Relaxed structures from a DFT study of interstitial H near the interface of Al2O3 on Si(001)

They can include metastable forms and reference structures, such as a clean host or a free molecule. Learned potentials proposed many of the starting structures, and made any amorphous part.

A periodic cell (Al54H5O93Si104, charge +1), relaxed in r2SCAN:
256
Lattice="10.8885 0 0 0 10.8885 0 0.0498 0.3116 31.9149" pbc="T T T"
O 1.461 4.244 0.015
O 4.041 7.08 0.105
Si 0.255 5.302 0.534
Si 6.002 10.432 0.507
Si 8.376 2.577 0.564
Si 5.114 5.917 0.555
Si 7.729 8.759 0.639
Si 10.702 0.431 0.694
Si 2.567 3.19 0.7
Si 3.055 8.247 0.716
Si 6.867 1.334 1.85
Si 1.392 6.961 1.816
Si 9.574 4.166 1.875
Si 6.807 6.972 1.852
Si 9.49 9.686 1.882
Si 1.433 1.549 1.964
Si 4.104 4.337 1.994
Si 4.311 9.674 2.008
Si 2.837 0.147 3.238
Si 5.51 2.83 3.159
Si 8.205 5.582 3.166
Si 0.029 8.305 3.176
Si 10.893 2.85 3.327
Si 2.705 5.653 3.322
Si 8.203 0.125 3.352
Si 5.538 8.262 3.382
Si 6.851 4.208 4.545
Si 4.149 1.528 4.604
Si 1.376 4.241 4.65
Si 9.553 6.948 4.567
Si 1.409 9.666 4.553
Si 9.56 1.493 4.684
Si 4.101 6.952 4.682
Si 6.876 9.634 4.713
Si 0.061 0.114 5.966
Si 5.479 0.146 5.993
Si 2.761 2.863 5.97
Si 8.182 2.878 5.98
Si 5.484 5.548 5.952
Si 0.01 5.601 5.978
Si 2.736 8.327 5.983
Si 8.236 8.27 6.018
Si 1.401 1.487 7.334
Si 4.122 4.214 7.326
Si 9.544 4.232 7.342
Si 6.834 6.907 7.339
Si 1.385 6.955 7.343
Si 4.099 9.672 7.346
Si 9.597 9.655 7.343
Si 6.837 1.508 7.354
Si 2.739 0.125 8.713
Si 8.219 0.129 8.686
Si 0.015 2.844 8.685
Si 5.462 2.866 8.699
Si 2.761 5.575 8.678
Si 8.191 5.57 8.718
Si 0.04 8.309 8.715
Si 5.464 8.286 8.685
Si 4.103 1.495 10.038
Si 1.381 4.216 10.024
Si 6.847 9.649 10.03
Si 9.553 1.485 10.086
Si 6.831 4.205 10.072
Si 4.114 6.92 10.067
Si 9.547 6.964 10.053
Si 1.378 9.659 10.097
Si 5.502 0.152 11.359
Si 2.714 2.829 11.378
Si 8.158 2.829 11.443
Si 0.021 5.593 11.371
Si 5.51 5.586 11.44
Si 2.735 8.267 11.422
Si 8.186 8.302 11.433
Si 10.892 0.116 11.477
Si 4.123 4.155 12.686
Si 9.52 4.265 12.71
Si 4.159 9.661 12.665
Si 6.814 1.445 12.836
Si 1.373 1.502 12.805
Si 1.347 6.913 12.79
Si 6.879 6.944 12.845
Si 9.493 9.653 12.855
Si 2.788 5.499 14.011
Si 2.813 10.956 14.041
Si 5.409 2.82 14.135
Si 10.816 2.918 14.071
Si 5.497 8.39 14.094
Si 8.246 5.55 14.219
Si 10.832 8.244 14.186
Si 8.131 10.999 14.292
Si 4.103 6.962 15.26
Si 1.412 4.18 15.379
Si 1.392 9.659 15.367
Si 4.062 1.428 15.527
Si 9.466 1.638 15.542
Si 6.77 4.176 15.481
Si 9.557 6.896 15.717
Si 6.739 9.622 15.719
Si 0.447 0.603 16.431
Si 2.159 2.278 16.559
Si 5.614 5.845 16.622
Si 2.629 8.131 16.619
Si 0.498 5.782 16.799
Si 7.866 2.729 16.991
Si 5.545 0.37 17.051
Si 7.898 8.014 17.057
O 1.543 7.007 17.204
O 6.777 6.809 17.348
O 6.875 1.383 17.452
H 4.794 5.272 17.71
O 3.549 8.745 17.788
H 0.193 0.286 17.867
O 2.277 2.368 18.227
O 0.441 5.024 18.267
O 8.135 3.352 18.434
O 8.415 8.645 18.456
O 5.204 0.286 18.719
Al 1.762 0.854 19.247
Al 6.968 0.878 19.324
Al 1.136 3.626 19.275
O 1.57 10.04 19.329
O 8.726 0.522 19.378
O 5.412 7.681 19.54
Al 3.704 8.332 19.453
O 2.551 4.681 19.614
O 0.459 2.008 19.681
O 5.487 4.689 19.783
O 7.923 5.649 19.825
Al 1.18 6.058 19.779
Al 6.261 6.213 19.895
Al 8.588 9.609 19.928
O 2.247 7.499 20.038
Al 7.481 3.795 20.112
O 10.698 7.221 20.135
Al 9.832 1.513 20.294
O 6.508 2.223 20.318
Al 0.864 8.809 20.377
O 6.876 10.216 20.442
Al 4.534 0.203 20.457
O 2.999 1.079 20.502
Al 3.973 4.437 20.579
O 0.341 4.659 20.655
Al 9.099 6.661 20.665
O 4.28 9.403 20.761
O 10.157 9.718 20.769
O 9.024 3 20.889
Al 6.001 8.661 21.013
O 8.093 8.136 21.108
O 4.196 3.089 21.701
O 6.075 6.697 21.693
O 5.157 0.77 22.046
O 10.212 1.06 22.028
O 6.919 4.082 21.967
O 3.419 5.525 21.978
Al 2.949 1.868 22.09
Al 5.922 2.55 22.107
O 1.32 9.275 22.136
Al 10.429 4.573 22.206
O 9.06 5.723 22.211
O 1.609 3.051 22.412
Al 8.898 2.308 22.504
Al 10.531 10.044 22.524
Al 4.66 6.505 22.722
O 6.213 9.106 22.789
O 7.391 1.617 22.888
Al 2.208 4.636 22.943
Al 8.192 8.416 22.918
Al 6.641 10.887 22.898
Al 7.261 5.521 23.003
O 0.75 5.623 23.11
O 9.991 8.309 23.191
O 2.158 0.841 23.312
O 3.963 7.98 23.282
O 8.356 10.193 23.258
O 10.109 3.211 23.388
Al 2.427 8.836 23.405
Al 0.545 1.859 23.527
O 5.519 5.576 23.918
Al 0.05 7.037 23.988
O 7.671 7.093 23.965
O 5.475 2.8 24.055
O 10.692 10.925 24.18
Al 4.986 9.182 24.313
O 3.034 4.136 24.4
O 7.917 4.402 24.426
H 7.397 3.587 24.478
O 5.776 10.834 24.534
O 1.472 7.913 24.588
Al 4.767 4.257 24.708
O 3.236 9.792 24.742
Al 9.118 10.499 24.86
Al 2.222 0.478 25.11
Al 5.161 1.451 25.126
O 1.105 2.102 25.282
O 10.26 6.19 25.379
Al 7.398 7.676 25.648
O 3.51 1.626 25.668
Al 8.893 5.127 25.698
O 5.72 8.282 25.664
O 8.546 9.054 25.711
Al 2.362 3.224 25.867
O 8.555 0.637 26.193
Al 2.029 8.48 26.215
O 1.441 10.274 26.418
O 4.503 4.378 26.486
O 1.88 4.971 26.502
O 7.714 6.128 26.499
O 5.922 2.051 26.608
O 9.907 4.241 26.835
O 3.486 7.472 26.78
Al 0.33 5.778 26.937
Al 3.404 5.738 27.088
Al 7.392 1.395 27.238
O 0.823 7.557 27.185
Al 5.203 8.138 27.447
Al 8.232 9.765 27.391
O 2.743 2.928 27.742
Al 4.748 2.899 27.701
O 7.253 8.318 27.719
Al 0.426 10.884 27.762
O 9.952 9.743 27.946
Al 9.709 3.009 28.038
O 7.995 2.693 28.205
Al 7.623 6.628 28.226
O 5.66 6.575 28.3
O 7.081 10.909 28.256
O 10.631 1.538 28.353
O 4.688 9.479 28.36
O 9.465 6.9 28.524
Al 10.657 8.158 28.488
O 0.557 5.247 28.687
O 4.447 1.387 28.778
O 3.33 5.298 28.865
O 1.823 10.951 28.93
Al 2.717 1.558 28.956
O 5.622 3.815 28.963
Al 1.929 4.21 28.96
Al 5.464 10.782 29.142
O 7.987 5.256 29.327
Al 5.011 5.427 29.452
Al 7.295 3.674 29.562
Al 9.843 5.437 29.64
O 9.952 3.546 29.713
O 1.666 2.689 29.916
O 0.58 8.608 29.883
Al 10.863 2.084 30.224
Al 1.429 9.956 30.387
O 5.696 10.934 30.854
O 0.418 0.434 31.041
O 5.555 5.548 31.059
O 7.553 3.158 31.163
O 10.327 6.053 31.174
H 8.187 8.691 31.165
H 3.442 2.879 31.54
O 2.658 9.608 31.49
O 9.794 1.979 31.886

A periodic cell (Al54H5O93Si104, charge -1), relaxed in r2SCAN:
256
Lattice="10.8885 0 0 0 10.8885 0 0.0498 0.3116 31.9149" pbc="T T T"
O 1.466 4.248 0.017
O 4.033 7.1 0.074
Si 6.039 10.44 0.41
Si 8.379 2.559 0.496
Si 0.246 5.293 0.505
Si 5.095 5.922 0.5
Si 3.046 8.284 0.649
Si 7.751 8.756 0.61
Si 10.713 0.4 0.658
Si 2.575 3.188 0.674
Si 6.871 1.339 1.802
Si 9.565 4.156 1.838
Si 1.39 6.981 1.759
Si 6.802 6.973 1.807
Si 1.438 1.542 1.927
Si 4.332 9.695 1.933
Si 9.492 9.689 1.875
Si 4.099 4.354 1.969
Si 5.517 2.843 3.119
Si 8.208 5.588 3.127
Si 0.04 8.31 3.149
Si 2.859 0.156 3.193
Si 8.202 0.141 3.322
Si 0.009 2.85 3.289
Si 2.702 5.68 3.283
Si 5.543 8.284 3.33
Si 6.858 4.22 4.515
Si 9.559 6.955 4.535
Si 1.427 9.679 4.518
Si 4.159 1.542 4.57
Si 1.379 4.255 4.61
Si 4.107 6.975 4.641
Si 9.566 1.504 4.656
Si 6.877 9.648 4.681
Si 0.075 0.129 5.936
Si 2.77 2.883 5.936
Si 5.492 5.57 5.917
Si 5.488 0.164 5.967
Si 8.194 2.895 5.955
Si 0.019 5.614 5.95
Si 2.75 8.346 5.958
Si 8.246 8.287 5.986
Si 1.412 1.506 7.307
Si 6.85 1.526 7.332
Si 4.132 4.235 7.297
Si 9.556 4.25 7.322
Si 6.845 6.927 7.312
Si 1.397 6.972 7.316
Si 4.111 9.693 7.325
Si 9.609 9.672 7.316
Si 2.752 0.149 8.692
Si 8.236 0.15 8.668
Si 0.032 2.866 8.666
Si 5.476 2.891 8.676
Si 2.776 5.598 8.658
Si 8.204 5.595 8.696
Si 0.055 8.329 8.692
Si 5.482 8.311 8.666
Si 4.118 1.519 10.021
Si 1.401 4.237 10.011
Si 4.132 6.946 10.049
Si 9.564 6.987 10.035
Si 6.865 9.673 10.02
Si 9.569 1.51 10.07
Si 6.844 4.234 10.054
Si 1.392 9.681 10.078
Si 5.518 0.182 11.349
Si 2.74 2.856 11.372
Si 8.173 2.861 11.427
Si 0.041 5.617 11.356
Si 5.528 5.616 11.429
Si 2.758 8.297 11.409
Si 8.207 8.325 11.424
Si 0.024 0.144 11.461
Si 4.152 4.185 12.687
Si 9.537 4.295 12.7
Si 4.179 9.692 12.664
Si 1.397 1.526 12.797
Si 6.823 1.487 12.827
Si 1.375 6.936 12.774
Si 6.897 6.971 12.843
Si 9.514 9.686 12.843
Si 2.81 5.522 14.01
Si 10.836 2.944 14.054
Si 5.521 8.426 14.098
Si 2.847 10.998 14.051
Si 5.438 2.865 14.159
Si 8.265 5.576 14.22
Si 10.87 8.28 14.16
Si 8.14 0.151 14.271
Si 4.139 6.979 15.26
Si 1.43 4.192 15.372
Si 1.428 9.683 15.361
Si 9.486 1.663 15.518
Si 6.817 4.198 15.528
Si 4.083 1.479 15.556
Si 9.586 6.949 15.681
Si 6.753 9.691 15.718
Si 0.442 0.605 16.416
Si 2.144 2.283 16.587
Si 5.676 5.905 16.643
Si 2.66 8.147 16.618
Si 0.501 5.811 16.763
Si 7.938 2.733 17.045
Si 7.961 8.107 17.03
Si 5.571 0.442 17.099
O 1.556 7.026 17.145
O 6.841 6.91 17.272
O 6.944 1.393 17.507
H 0.118 0.288 17.833
H 4.889 5.352 17.762
O 3.575 8.722 17.803
O 2.194 2.357 18.244
O 0.407 5.053 18.209
O 8.507 8.757 18.396
O 8.28 3.375 18.46
O 5.156 0.385 18.726
Al 1.582 0.863 19.313
Al 1.039 3.643 19.256
O 1.46 10.041 19.29
Al 6.994 0.893 19.424
Al 3.724 8.259 19.463
O 8.755 0.62 19.601
O 0.3 2.07 19.635
O 2.479 4.686 19.594
O 5.43 7.622 19.59
O 5.373 4.724 19.823
Al 1.142 6.062 19.782
O 7.902 5.631 19.869
Al 8.62 9.64 19.942
O 2.23 7.487 20.01
Al 7.632 3.793 20.149
Al 6.235 6.161 20.061
O 10.673 7.216 20.116
O 6.553 2.332 20.279
O 6.88 10.16 20.294
Al 4.4 0.201 20.421
Al 0.832 8.804 20.393
O 2.861 1.054 20.528
Al 9.812 1.613 20.621
Al 3.875 4.438 20.592
O 0.261 4.684 20.585
Al 9.101 6.648 20.733
O 4.266 9.393 20.705
O 10.136 9.635 20.819
Al 6.019 8.704 20.988
O 8.057 8.118 21.102
O 9.06 3.148 21.152
O 4.115 3.04 21.635
O 6.077 6.641 21.798
O 5.214 0.736 21.895
O 10.649 0.943 21.993
Al 5.836 2.506 22.046
O 3.383 5.51 22.015
Al 2.801 1.902 22.092
O 6.915 4.077 22.052
O 1.343 9.232 22.143
Al 10.425 4.43 22.16
O 9.07 5.69 22.247
O 1.513 3.114 22.38
Al 10.564 10.061 22.55
O 6.22 9.136 22.744
O 7.352 1.671 22.801
Al 4.628 6.478 22.776
Al 8.191 8.477 22.927
Al 6.657 10.933 22.911
Al 8.301 3.119 22.973
Al 2.16 4.639 22.995
O 0.703 5.599 23.07
Al 7.214 5.59 23.128
O 9.981 8.3 23.187
O 3.959 7.984 23.273
O 8.355 10.244 23.256
O 2.184 0.873 23.364
O 10.047 3.151 23.444
Al 2.397 8.791 23.443
Al 0.401 1.777 23.531
O 5.317 2.723 23.969
O 5.476 5.571 23.996
Al 10.892 6.996 23.964
O 7.649 7.169 23.989
O 10.656 10.928 24.214
O 7.949 4.349 24.316
Al 4.96 9.17 24.312
O 3.007 4.107 24.416
O 5.661 10.822 24.456
O 1.448 7.837 24.593
Al 4.76 4.19 24.717
O 3.178 9.731 24.8
Al 9.048 10.701 24.933
Al 2.156 0.461 25.136
Al 5.116 1.428 25.12
H 7.763 1.088 25.197
O 1.057 2.074 25.301
O 10.251 6.17 25.379
Al 8.884 5.057 25.602
O 3.476 1.58 25.731
Al 7.411 7.72 25.689
O 5.706 8.281 25.674
O 8.449 9.195 25.726
Al 2.324 3.179 25.872
Al 1.983 8.464 26.217
O 7.733 6.096 26.437
O 1.315 10.227 26.387
O 4.478 4.307 26.492
O 1.855 4.932 26.506
O 5.932 1.989 26.584
O 9.311 0.471 26.665
O 9.901 4.22 26.816
O 3.471 7.425 26.781
Al 7.568 1.314 26.926
Al 0.293 5.733 26.941
Al 3.38 5.686 27.077
O 0.84 7.496 27.232
Al 5.17 8.066 27.428
Al 8.333 9.676 27.488
Al 0.088 10.899 27.56
Al 4.748 2.796 27.665
O 2.688 2.876 27.739
O 7.315 8.232 27.723
Al 9.735 2.958 27.995
O 7.093 10.883 28.038
O 8.028 2.596 28.07
Al 7.652 6.536 28.17
O 9.962 9.556 28.222
O 5.672 6.5 28.253
O 10.729 1.574 28.422
O 4.731 9.395 28.393
O 9.508 6.787 28.525
Al 10.749 8.022 28.623
O 4.391 1.302 28.725
O 0.563 5.149 28.704
Al 2.639 1.443 28.87
O 5.631 3.711 28.941
Al 1.953 4.128 28.942
O 3.345 5.233 28.859
O 1.73 10.855 28.851
Al 5.515 10.772 29.012
O 7.964 5.162 29.28
Al 7.332 3.541 29.446
Al 5.044 5.336 29.396
Al 9.829 5.336 29.619
O 9.901 3.483 29.715
O 1.712 2.632 29.961
O 0.705 8.388 30.041
Al 10.898 2.046 30.188
Al 1.415 9.894 30.302
O 5.824 10.94 30.744
O 0.387 0.366 31.022
O 5.526 5.529 31.028
O 7.547 3.083 31.094
O 10.27 5.982 31.167
H 8.248 8.677 31.154
H 3.484 2.89 31.542
O 2.662 9.681 31.461
O 9.811 1.962 31.89

A periodic cell (Al54H5O93Si104, charge -1), relaxed in r2SCAN:
256
Lattice="10.8885 0 0 0 10.8885 0 0.0498 0.3116 31.9149" pbc="T T T"
O 1.429 4.242 0.044
O 4.015 7.103 0.098
Si 6.006 10.435 0.447
Si 8.355 2.583 0.509
Si 0.218 5.297 0.518
Si 5.083 5.926 0.519
Si 7.729 8.76 0.62
Si 10.684 0.444 0.654
Si 2.547 3.188 0.681
Si 3.031 8.27 0.709
Si 6.854 1.343 1.809
Si 1.367 6.969 1.789
Si 6.788 6.977 1.823
Si 1.417 1.548 1.941
Si 9.543 4.165 1.858
Si 9.481 9.702 1.862
Si 4.085 4.345 1.97
Si 4.316 9.692 1.977
Si 5.501 2.841 3.129
Si 8.188 5.592 3.145
Si 2.833 0.157 3.212
Si 0.019 8.319 3.156
Si 8.19 0.143 3.323
Si 10.878 2.856 3.302
Si 2.689 5.666 3.296
Si 5.533 8.278 3.356
Si 6.839 4.219 4.526
Si 9.542 6.961 4.544
Si 1.405 9.677 4.532
Si 4.141 1.542 4.58
Si 1.364 4.251 4.625
Si 9.55 1.503 4.664
Si 4.091 6.966 4.653
Si 6.87 9.65 4.69
Si 0.057 0.128 5.945
Si 2.755 2.879 5.948
Si 5.476 5.565 5.929
Si 5.474 0.163 5.972
Si 8.177 2.893 5.961
Si 10.892 5.616 5.957
Si 2.733 8.341 5.964
Si 8.232 8.288 5.997
Si 1.397 1.502 7.314
Si 6.835 1.523 7.338
Si 4.118 4.231 7.307
Si 9.541 4.248 7.325
Si 6.831 6.925 7.318
Si 1.383 6.968 7.324
Si 4.097 9.688 7.327
Si 9.596 9.67 7.326
Si 2.739 0.143 8.694
Si 8.221 0.147 8.673
Si 0.016 2.863 8.669
Si 5.463 2.887 8.683
Si 2.762 5.593 8.664
Si 8.189 5.591 8.7
Si 0.042 8.326 8.699
Si 5.467 8.306 8.668
Si 4.105 1.513 10.02
Si 1.386 4.231 10.012
Si 9.55 6.982 10.037
Si 6.85 9.668 10.02
Si 9.557 1.506 10.074
Si 6.832 4.229 10.058
Si 4.12 6.941 10.053
Si 1.382 9.675 10.083
Si 5.504 0.176 11.347
Si 2.725 2.848 11.369
Si 8.163 2.856 11.43
Si 0.028 5.613 11.354
Si 5.515 5.61 11.432
Si 2.747 8.29 11.411
Si 8.192 8.321 11.423
Si 10.902 0.138 11.464
Si 4.134 4.176 12.683
Si 9.53 4.29 12.699
Si 4.168 9.686 12.661
Si 1.39 1.518 12.798
Si 6.812 1.478 12.821
Si 1.362 6.927 12.772
Si 6.886 6.966 12.843
Si 9.501 9.678 12.841
Si 2.794 5.512 14.009
Si 5.422 2.853 14.146
Si 10.833 2.94 14.053
Si 5.512 8.423 14.093
Si 2.836 10.985 14.053
Si 8.258 5.571 14.214
Si 10.856 8.267 14.156
Si 8.133 0.148 14.265
Si 4.121 6.978 15.244
Si 1.423 4.181 15.382
Si 1.405 9.674 15.357
Si 9.478 1.663 15.509
Si 6.801 4.191 15.501
Si 4.081 1.465 15.552
Si 9.584 6.933 15.684
Si 6.752 9.684 15.71
Si 0.425 0.597 16.418
Si 2.141 2.265 16.583
Si 5.665 5.899 16.609
Si 2.637 8.135 16.606
Si 0.489 5.785 16.787
Si 7.929 2.748 17.025
Si 7.959 8.099 17.02
Si 5.584 0.434 17.09
O 6.844 6.893 17.227
O 1.549 7.003 17.152
O 6.961 1.385 17.488
H 4.875 5.346 17.723
H 0.097 0.288 17.834
O 3.562 8.742 17.766
O 2.21 2.329 18.237
O 0.381 5.023 18.232
O 8.252 3.399 18.432
O 8.503 8.749 18.391
O 5.186 0.377 18.717
Al 1.655 0.85 19.314
Al 1.039 3.624 19.292
O 1.503 10.032 19.261
Al 7.036 0.907 19.399
Al 3.756 8.277 19.422
O 5.472 7.676 19.475
O 8.792 0.619 19.595
O 2.488 4.663 19.551
O 0.372 2.025 19.697
O 5.309 4.771 19.734
O 7.89 5.67 19.802
Al 1.175 6.041 19.784
Al 8.639 9.656 19.928
Al 6.211 6.176 19.964
O 2.265 7.476 19.969
O 10.694 7.204 20.069
Al 7.68 3.81 20.189
O 6.606 2.324 20.282
Al 0.869 8.774 20.327
O 6.891 10.185 20.303
Al 4.493 11.076 20.431
O 2.943 1.028 20.517
Al 9.829 1.625 20.637
Al 3.871 4.437 20.57
O 0.349 4.684 20.659
Al 9.091 6.681 20.653
O 4.297 9.38 20.706
O 10.179 9.621 20.786
O 9.172 3.211 21.009
Al 6.038 8.672 20.971
O 8.076 8.155 21.076
O 4.163 3.058 21.623
O 6.015 6.751 21.687
O 5.253 0.772 21.93
O 6.841 4.166 21.929
O 10.604 0.909 22.049
Al 5.928 2.577 22.027
O 3.328 5.507 21.994
Al 2.905 1.876 22.078
Al 10.21 4.366 22.085
O 1.393 9.172 22.087
O 9.017 5.745 22.17
O 1.56 3.031 22.393
Al 10.679 10.013 22.495
Al 4.613 6.476 22.704
O 6.239 9.172 22.738
O 7.395 1.708 22.884
Al 2.079 4.626 22.95
Al 8.187 8.47 22.886
Al 6.678 10.96 22.939
Al 7.255 5.552 23.013
O 0.602 5.532 23.098
O 9.983 8.306 23.178
O 2.226 0.829 23.313
O 3.988 7.981 23.266
Al 0.487 1.819 23.448
Al 2.422 8.76 23.415
O 8.354 10.225 23.352
O 10.036 3.101 23.466
Al 8.329 2.822 23.849
O 5.475 5.579 23.914
Al 10.888 6.976 23.946
O 7.622 7.149 23.914
O 5.334 2.759 23.981
O 10.857 10.708 24.235
O 7.958 4.484 24.334
Al 4.989 9.179 24.286
O 2.964 4.142 24.403
O 5.711 10.844 24.503
O 1.463 7.813 24.567
Al 4.729 4.235 24.667
O 3.18 9.712 24.78
Al 9.274 10.303 24.889
Al 2.102 0.416 25.071
Al 5.05 1.441 25.087
O 1.028 2.05 25.248
H 8.136 2.317 25.415
O 10.241 6.223 25.403
Al 7.397 7.655 25.601
O 3.415 1.568 25.663
Al 8.869 5.143 25.658
O 5.743 8.317 25.663
Al 2.312 3.147 25.82
O 8.643 8.895 25.762
Al 2.039 8.457 26.18
O 8.753 0.366 26.313
O 1.414 10.225 26.449
O 4.504 4.351 26.457
O 7.689 6.133 26.485
O 5.852 1.977 26.567
O 1.858 4.913 26.574
O 9.9 4.273 26.823
O 3.504 7.444 26.751
Al 0.305 5.783 26.929
Al 7.465 1.407 26.969
Al 3.418 5.713 27.048
O 0.851 7.539 27.208
Al 5.225 8.145 27.446
Al 8.273 9.753 27.4
O 2.731 2.878 27.697
Al 4.749 2.861 27.664
Al 0.384 10.857 27.744
O 7.24 8.338 27.789
Al 9.69 2.991 27.963
O 7.988 2.652 28.103
O 9.973 9.691 28.079
O 7.065 10.964 28.126
Al 7.62 6.636 28.208
O 10.641 1.541 28.316
O 5.66 6.562 28.285
O 4.678 9.474 28.366
O 9.463 6.89 28.539
Al 10.7 8.112 28.537
O 0.533 5.243 28.7
O 4.427 1.381 28.783
Al 1.92 4.195 28.805
O 3.34 5.264 28.828
Al 2.699 1.537 28.92
O 5.629 3.781 28.93
O 1.789 10.935 28.932
Al 5.505 10.807 29.049
O 7.964 5.231 29.292
Al 5.019 5.39 29.405
Al 7.318 3.617 29.469
Al 9.817 5.406 29.607
O 9.899 3.514 29.665
O 1.656 2.705 29.868
O 0.637 8.514 29.956
Al 10.865 2.082 30.145
Al 1.414 9.937 30.371
O 5.747 10.927 30.792
O 0.383 0.429 31.011
O 5.508 5.547 31.037
O 7.534 3.147 31.11
O 10.263 6.007 31.172
H 8.208 8.684 31.157
H 3.415 2.877 31.522
O 2.625 9.67 31.528
O 9.782 1.994 31.871
